r²SCAN run on orthorhombic TiRh3Zn2 (space group Cmmm), V_Zn^{0} defect finished: ΔM_tot per vacancy = 0.00 μ_B
r²SCAN run on tetragonal Sr8Rh3RuO16 (space group I-4), V_O^{0} defect finished: ΔM_tot per vacancy = 0.10 μ_B
r²SCAN run on α-BiTaO4, V_O^{0} defect finished: ΔM_tot per vacancy = 0.00 μ_B
r²SCAN run on Zr2AlN (space group P63/mmc), neutral Al vacancy finished: ΔM_tot per vacancy = 1.37 μ_B
r²SCAN run on orthorhombic K2PdS2 (space group Immm), V_S^{0} defect finished: ΔM_tot per vacancy = 0.00 μ_B
r2SCAN+U run on hexagonal Cs3Fe2F9 (space group P6_3/mmc), V_Fe^{0} defect finished: ΔM_tot per vacancy = 8 μ_B
r²SCAN run on rhombohedral Sc3VO6 (space group R-3), v_O^{0} defect finished: ΔM_tot per vacancy = 2 μ_B
r²SCAN run on rhombohedral Sr6La2Al5Ta3O24 (space group R-3m), V_Al^{0} defect finished: ΔM_tot per vacancy = 1 μ_B